Relaxed structures from a DFT study of interstitial O near the interface of orthorhombic Hf0.5Zr0.5O2(100) on amorphous Al2O3

They can include metastable forms and reference structures, such as a clean host or a free molecule. Learned potentials proposed many of the starting structures, and made any amorphous part.

A periodic cell (Al108Hf50O363Zr50, charge +1, net moment 1 μB), relaxed in HSE06:
571
Lattice="11.3553 11.343 0 -11.2586 11.343 0 0 0 24.4208" pbc="T T T"
O -7.69 8.176 0.113
O 3.618 8.176 0.116
O -3.778 8.681 0.105
O 7.526 8.683 0.108
O -6.822 10.779 0.091
O 4.486 10.776 0.098
O -5.05 12.941 0.095
O 6.259 12.94 0.103
O -4.146 15.31 0.055
O 7.16 15.309 0.062
O 1.388 3.397 0.171
O -2.679 6.108 0.168
O 1.431 14.741 0.175
O -6.556 15.838 0.232
O 4.75 15.837 0.234
O -2.63 17.453 0.172
O -1.233 10.077 0.388
O 10.072 10.079 0.387
O -0.171 6.463 0.514
O -9.498 10.993 0.517
O 1.814 10.994 0.517
O -2.28 13.531 0.488
O 9.026 13.531 0.487
O -0.123 17.808 0.519
Zr -4.893 11.109 0.94
Zr 6.413 11.109 0.949
Zr -2.437 4.252 1.147
Zr 4.146 6.384 1.053
Zr -9.346 12.985 1.133
Zr 1.961 12.986 1.135
Zr -2.389 15.595 1.148
Zr 4.194 17.728 1.053
Zr -0.206 8.318 1.226
Zr -0.157 19.665 1.227
Hf 1.076 5.068 1.414
Hf 1.123 16.412 1.419
Hf -3.754 7.213 1.5
Hf -8.06 9.733 1.456
Hf 3.247 9.732 1.462
Hf -1.389 11.962 1.547
Hf 9.917 11.963 1.548
Hf -5.718 14.385 1.462
Hf 5.589 14.387 1.465
Hf -3.703 18.56 1.504
O -7.479 13.172 1.806
O 3.827 13.17 1.81
O -3.151 10.962 1.96
O 8.157 10.963 1.967
O -0.659 4.054 2.081
O 1.536 8.612 2.072
O -0.612 15.398 2.083
O 1.586 19.952 2.071
O -5.379 6.186 2.237
O 5.928 6.195 2.24
O -1.857 7.926 2.415
O -1.808 19.27 2.418
O 0.415 1.146 2.488
O 2.796 5.648 2.516
O -6.221 10.219 2.46
O 5.087 10.218 2.467
O 0.464 12.488 2.488
O 2.845 16.99 2.521
O -3.952 14.76 2.562
O 7.356 14.757 2.566
O -7.45 8.004 2.73
O 3.855 8.007 2.738
O -5.203 12.565 2.704
O 6.102 12.563 2.712
O 1.625 3.405 2.784
O -2.94 5.671 2.794
O 1.673 14.747 2.791
O -2.893 17.016 2.799
O -0.75 10.293 2.869
O -0.699 21.634 2.866
O 0.381 6.418 3.093
O -4.205 8.553 3.095
O 7.104 8.553 3.106
O -8.657 10.952 3.112
O 2.65 10.951 3.118
O 0.432 17.757 3.101
O -1.86 13.122 3.208
O 9.446 13.121 3.21
O -6.375 15.302 3.211
O 4.931 15.298 3.216
Zr -2.511 9.657 3.699
Zr 8.802 9.657 3.706
Zr -6.909 11.978 3.718
Zr 4.396 11.977 3.724
Zr -0.158 2.894 3.774
Zr 2.11 7.43 3.784
Zr -0.11 14.234 3.777
Zr 2.165 18.77 3.781
Zr -4.713 5.127 3.857
Zr -4.666 16.473 3.858
Hf 3.075 4.085 4.106
Hf -1.421 6.368 4.07
Hf -5.976 8.648 4.08
Hf 5.332 8.646 4.087
Hf -10.5 10.897 4.093
Hf 0.805 10.896 4.098
Hf -3.697 13.187 4.071
Hf 7.61 13.185 4.076
Hf 3.124 15.426 4.113
Hf -1.371 17.71 4.074
O -3.567 11.12 4.629
O 7.739 11.117 4.638
O -8.064 13.368 4.628
O 3.246 13.367 4.637
O 1.011 20.206 4.649
O -1.28 4.343 4.675
O -5.843 6.617 4.707
O 5.464 6.619 4.714
O 0.959 8.864 4.654
O -1.236 15.684 4.673
O 0.159 1.282 5.123
O 2.42 5.825 5.112
O -2.082 8.103 5.082
O -6.607 10.389 5.111
O 4.703 10.388 5.12
O 0.209 12.625 5.125
O 2.472 17.168 5.122
O -2.03 19.443 5.087
O -4.311 14.879 5.183
O 6.992 14.876 5.184
O 1.32 3.545 5.403
O -3.202 5.829 5.379
O -7.739 8.118 5.375
O 3.564 8.12 5.386
O -0.921 10.37 5.442
O -5.442 12.639 5.371
O 5.866 12.636 5.381
O 1.374 14.887 5.414
O -3.154 17.173 5.388
O -0.871 21.711 5.437
O -0.169 6.581 5.802
O -4.669 8.862 5.794
O 6.64 8.861 5.81
O -9.203 11.092 5.827
O 2.107 11.093 5.832
O -2.404 13.378 5.824
O 8.905 13.375 5.825
O -6.899 15.646 5.834
O 4.405 15.639 5.842
O -0.117 17.916 5.812
Zr -2.561 4.082 6.41
Zr 4.229 6.358 6.402
Zr -0.302 8.631 6.395
Zr -4.788 10.898 6.381
Zr 6.515 10.897 6.389
Zr -9.299 13.127 6.395
Zr 2.01 13.124 6.405
Zr -2.5 15.424 6.409
Zr 4.286 17.702 6.4
Zr -0.232 19.97 6.392
Hf 0.954 5.138 6.713
Hf -3.542 7.42 6.707
Hf -8.039 9.691 6.731
Hf 3.272 9.697 6.738
Hf -1.275 11.958 6.721
Hf 10.04 11.96 6.714
Hf -5.754 14.217 6.737
Hf 5.546 14.211 6.747
Hf 1.023 16.483 6.721
Hf -3.487 18.764 6.713
O -0.738 3.992 7.323
O -5.222 6.26 7.257
O 6.08 6.285 7.275
O 1.535 8.603 7.301
O -2.989 10.83 7.315
O 8.326 10.828 7.32
O -7.471 13.078 7.304
O 3.838 13.053 7.316
O -0.671 15.339 7.315
O 1.597 19.922 7.295
O 0.463 1.11 7.731
O 2.718 5.669 7.686
O 0.509 12.454 7.73
O 2.791 17.008 7.707
O -1.783 7.954 7.757
O -6.248 10.206 7.786
O 5.058 10.196 7.798
O 7.315 14.744 7.759
O -3.989 14.763 7.763
O -1.722 19.3 7.758
O 1.596 3.38 8.036
O -2.855 5.665 7.991
O 3.904 7.949 8.005
O -7.392 7.953 7.997
O -0.662 10.202 8.035
O -5.107 12.501 8.036
O 6.197 12.482 8.049
O -2.801 17.019 7.992
O -0.586 21.544 8.022
O 1.667 14.729 8.061
O 0.375 6.306 8.438
O -4.132 8.52 8.448
O 7.191 8.513 8.486
O -8.6 10.802 8.487
O 2.701 10.805 8.505
O -1.846 13.118 8.481
O 9.46 13.098 8.492
O -6.346 15.335 8.475
O 4.958 15.322 8.491
O 0.451 17.636 8.455
Zr -0.191 2.85 9.048
Zr -4.677 5.151 9.006
Zr 2.106 7.394 8.972
Zr -6.856 11.909 9.035
Zr -0.14 14.199 9.048
Zr -4.623 16.504 9.005
Zr 2.199 18.717 9
Zr -2.461 9.713 9.079
Zr 8.888 9.719 9.051
Zr 4.447 11.904 9.052
Hf 3.106 3.955 9.335
Hf -10.457 10.82 9.29
Hf 0.829 10.806 9.291
Hf -1.348 17.721 9.337
Hf -1.424 6.394 9.35
Hf 5.398 8.535 9.408
Hf -5.909 8.566 9.405
Hf -3.644 13.198 9.418
Hf 7.661 13.167 9.426
Hf 3.159 15.337 9.371
O -5.917 6.528 9.832
O 5.363 6.502 9.863
O 0.938 8.806 9.925
O -8.081 13.266 9.914
O 1.019 20.15 9.915
O 7.722 11.124 9.997
O -3.58 11.178 9.979
O 3.275 13.304 9.957
O -1.17 15.709 10.003
O -1.177 4.377 10.052
O 2.428 5.711 10.198
O 2.517 17.069 10.241
O 0.209 1.183 10.304
O 0.269 12.525 10.296
O 7.09 14.917 10.335
O -2.004 8.118 10.412
O -4.228 14.947 10.351
O -1.894 19.479 10.404
O -3.234 5.875 10.542
O -6.547 10.33 10.506
O 4.777 10.289 10.523
O 3.499 8.044 10.649
O -0.989 10.43 10.635
O 10.337 10.433 10.626
O -3.161 17.253 10.557
O 1.306 3.454 10.704
O -7.761 8.055 10.665
O -5.513 12.696 10.716
O 5.807 12.661 10.73
O 1.369 14.816 10.726
O -4.509 8.898 11.003
O 6.764 8.795 11.09
O -0.202 6.617 11.176
O -9.186 10.911 11.196
O 2.144 10.914 11.196
O -2.341 13.373 11.156
O 8.946 13.352 11.168
O -7.022 15.481 11.171
O 4.429 15.566 11.242
O -0.14 17.955 11.199
Zr -9.368 12.889 11.531
Zr 1.933 12.893 11.527
Zr 3.904 6.203 11.578
Zr -0.246 8.752 11.649
Zr 4.158 17.612 11.642
Zr -0.125 20.118 11.64
Zr -2.709 4.15 11.653
Zr 6.537 10.822 11.71
Zr -4.785 10.855 11.7
Zr -2.624 15.498 11.655
Hf 0.689 4.997 11.856
Hf 0.85 16.39 11.898
Hf -3.171 18.804 11.946
Hf -3.43 7.411 11.963
Hf -7.897 9.531 12.122
Hf 3.381 9.517 12.106
O 6.011 6.796 12.238
Hf -1.241 11.956 12.179
Hf 10.078 11.952 12.17
Hf 5.363 14.047 12.233
Hf -5.926 14.058 12.229
O -5.401 6.844 12.339
O -5.506 16.886 12.525
O -0.906 4.1 12.703
O 2.226 5.934 12.691
O -2.863 10.692 12.715
O 8.456 10.654 12.711
O -0.81 15.464 12.67
O 2.402 17.273 12.73
O 1.53 8.533 12.791
O -7.843 13.316 12.777
O 3.458 13.309 12.779
O 1.581 19.878 12.794
O 0.392 1.647 12.92
O 0.446 12.987 12.922
O -4.112 14.661 12.954
O 7.149 14.679 12.967
O -3.016 5.694 13.095
O -1.631 8.082 13.126
O -0.171 10.348 13.103
O -2.932 17.084 13.097
O -1.53 19.454 13.149
O -0.106 21.705 13.103
O 5.2 9.713 13.217
O -6.089 9.78 13.18
O -5.191 12.245 13.208
O 6.125 12.192 13.216
O 3.874 7.579 13.367
O -7.484 7.698 13.436
O 7.387 8.244 13.795
O -3.915 8.254 13.827
O -1.865 1.931 13.927
O 1.348 3.876 13.906
Al -5.675 7.801 13.894
O -8.42 10.44 13.905
O 2.881 10.428 13.902
O -1.802 13.298 13.924
O 1.414 15.223 13.912
Al -0.337 2.956 13.975
Al 2.09 7.143 14.05
Al 5.612 7.941 13.951
Al -0.277 14.319 13.956
Al -2.641 9.51 14.081
Al 8.677 9.514 14.101
O -6.852 15.152 14.144
Al 2.17 18.501 14.058
Al 2.88 2.912 14.195
Al 1.204 9.914 14.201
Al 2.927 14.24 14.201
O 4.453 15.129 14.154
Al 1.266 21.27 14.207
Al -3.303 14.069 14.375
Al 7.991 14.056 14.368
O 0.296 6.389 14.509
O 0.369 17.719 14.479
Al -1.147 7.361 14.748
Al -3.629 5.73 14.752
O -5.38 6.073 14.793
O 5.939 6.152 14.766
Al -4.865 11.677 14.839
Al -3.549 17.119 14.756
Al -1.04 18.726 14.774
Al 6.435 11.668 14.86
Al -7.087 9.945 15.022
Al 4.169 9.991 15.07
Al 4.47 5.213 15.177
Al 4.52 16.511 15.209
O 2.749 5.824 15.316
O 1.636 8.431 15.282
O -3.54 10.547 15.263
O 7.749 10.526 15.275
O 1.627 19.774 15.292
O -3.196 4.129 15.414
Al 0.955 4.963 15.407
O -1.27 9.06 15.392
O -3.149 15.505 15.407
Al 1.016 16.308 15.413
O 2.806 17.161 15.354
O -1.225 20.424 15.408
O -6.032 8.523 15.495
O 5.224 8.556 15.548
O 7.057 13.144 15.491
O -4.246 13.154 15.485
O 2.35 13.436 15.55
O -0.498 3.855 15.609
O -10.527 10.989 15.64
O 0.774 10.97 15.64
O -8.947 13.47 15.561
O -0.449 15.212 15.598
O -2.405 6.607 15.734
O -2.325 17.982 15.738
O -6.245 11.326 15.81
O 5.046 11.347 15.832
O -8.067 9.935 16.535
Al 1.685 12.245 16.533
Al -9.617 12.265 16.524
Al -0.306 9.973 16.59
O 3.209 9.976 16.577
Al -0.242 21.333 16.598
Al -1.936 3.973 16.677
Al -1.884 15.326 16.671
O 4.446 4.933 16.931
Al -5.192 8.148 17.008
Al 6.099 8.16 17.049
Al 2.204 8.647 16.963
Al -3.113 10.304 16.96
Al 8.199 10.305 16.975
O 4.484 16.241 16.962
Al 2.254 19.988 16.957
O 1.176 5.242 17.222
Al -3.937 13.335 17.186
Al 7.373 13.335 17.191
O 1.213 16.585 17.23
O -2.235 2.319 17.304
O -3.457 8.628 17.33
O 7.838 8.634 17.347
O -2.188 13.67 17.294
O -4.666 6.461 17.436
O -1.512 10.899 17.437
O 9.799 10.903 17.443
O -4.615 17.809 17.42
Al 2.923 5.672 17.493
Al -6.973 11.008 17.499
Al 4.326 11.036 17.533
Al 2.966 17.013 17.492
Al -2.758 6.88 17.678
O -3.973 11.643 17.749
Al -2.705 18.234 17.687
O 0.446 1.37 17.771
O 3.098 7.393 17.772
O 0.702 9.168 17.806
O 7.328 11.641 17.754
O 0.49 12.705 17.773
O 3.135 18.732 17.777
O 0.76 20.524 17.813
O -5.962 9.428 17.932
O -8.479 11.989 17.857
O 2.831 12.025 17.876
O -4.826 14.578 17.866
O 6.488 14.575 17.88
Al -5.327 16.21 17.906
Al 5.979 16.206 17.918
O -2.317 5.081 17.991
O 5.334 9.45 17.955
O -2.27 16.432 17.987
Al -1.179 12.525 18.245
O -0.984 7.155 18.263
Al 10.135 12.526 18.256
O -0.933 18.508 18.263
Al 0.213 5.862 18.592
Al 0.258 17.209 18.6
O -6.209 11.651 19.009
O 5.1 11.671 19.03
Al -9.628 12.432 19.182
Al 1.671 12.44 19.192
O 3.11 5.352 19.305
Al 0.035 8.341 19.309
O 3.148 16.698 19.311
Al 0.087 19.692 19.311
O 1.216 7.01 19.479
Al -4.379 11.462 19.462
Al 6.928 11.471 19.473
O 1.258 18.356 19.489
Al -6.309 9.227 19.618
Al 4.996 9.235 19.641
O 1.67 2.85 19.749
O -3.329 6.81 19.725
O -5.406 16.288 19.671
O 5.898 16.285 19.683
O -3.28 18.155 19.721
O -1.116 2.134 19.793
O -0.454 4.746 19.777
Al 3.054 7.255 19.77
O -8.088 9.208 19.847
O -1.073 13.475 19.786
O 1.711 14.197 19.756
O -0.414 16.091 19.78
Al 3.1 18.596 19.769
O -6.317 7.487 19.873
O 4.996 7.491 19.865
O 3.218 9.209 19.856
Al -2.267 5.147 19.96
O -10.788 11.19 19.989
O 0.518 11.187 19.994
O -2.478 11.536 19.989
O 8.834 11.54 19.986
Al -2.223 16.49 19.962
O -1.483 8.908 20.143
O -1.435 20.254 20.144
Al 3.046 3.887 20.25
O -3.196 3.716 20.322
Al -5.004 6.463 20.349
Al 6.304 6.462 20.348
O -6.817 14.183 20.338
O -3.152 15.057 20.317
Al 3.089 15.234 20.256
Al 0.082 3.216 20.421
O -4.895 10.032 20.361
O 6.412 10.042 20.372
Al -6.832 12.427 20.449
O -4.454 12.984 20.361
O 6.859 12.987 20.377
O 4.486 14.188 20.354
Al 0.121 14.559 20.422
O -8.51 11.892 20.514
O 2.79 11.894 20.526
Al 4.465 12.436 20.469
Al -4.994 14.731 20.484
Al 6.315 14.732 20.493
Al -2.669 13.334 20.639
Al 8.643 13.339 20.643
Al -1.07 10.596 20.666
Al 10.24 10.599 20.668
Al -9.257 10.243 20.753
Al 2.044 10.244 20.759
O 0.818 8.939 20.976
O 0.865 20.29 20.978
Al -2.405 7.701 21.15
Al -2.355 19.048 21.153
O -1.987 5.999 21.57
O -1.946 17.343 21.572
O 3.035 7.176 21.807
O 3.078 18.521 21.81
O 2.503 4.301 21.939
O 2.546 15.645 21.946
O -3.569 8.716 22.039
O 7.737 8.714 22.042
O -6.268 11.647 21.967
O 5.031 11.65 21.981
O 0.21 2.769 22.129
O -4.892 6.262 22.086
Al -4.997 10.304 22.113
Al 6.304 10.313 22.124
O 0.252 14.111 22.13
O -4.848 17.606 22.084
O -5.033 14.873 22.293
O 6.279 14.871 22.301
O 0.465 6.361 22.448
Al 0.263 8.117 22.415
O -8.528 10.099 22.422
O 2.774 10.097 22.427
O -1.031 10.568 22.418
O 10.275 10.572 22.418
O -2.531 13.414 22.407
O 8.781 13.413 22.411
Al 0.314 19.462 22.415
O 0.51 17.705 22.451
Al 2.124 5.908 22.648
O -6.014 8.896 22.558
O 5.289 8.897 22.555
Al 2.169 17.253 22.653
Al -7.717 8.556 22.806
Al 3.587 8.555 22.809
Al 1.785 2.985 22.922
O -1.447 7.989 22.904
Al 1.827 14.329 22.925
O -1.398 19.335 22.903
Al -4.718 7.786 23.115
Al 6.587 7.787 23.116
Al -7.626 11.486 23.111
Al 3.671 11.484 23.123
Al -1.249 6.005 23.297
Al -1.203 17.349 23.299
Al -1.125 2.475 23.425
Al -2.469 9.581 23.411
Al 8.836 9.583 23.412
O -3.891 10.868 23.397
O 7.416 10.871 23.402
O -8.533 12.949 23.395
O 2.769 12.951 23.4
Al -3.971 13.847 23.398
Al -1.082 13.817 23.425
Al 7.341 13.845 23.406
Al -5.204 16.332 23.415
Al 6.105 16.331 23.417
O -1.269 4.229 23.786
O 0.804 8.943 23.837
Al 0.234 10.68 23.824
O -1.224 15.573 23.785
O 0.852 20.288 23.837
Al 0.281 22.025 23.823
O -0.172 1.097 24.235
O -0.126 12.438 24.234
O -5.384 6.689 24.341
O 5.924 6.688 24.34
O 2.425 5.832 24.374
O 2.471 17.175 24.379
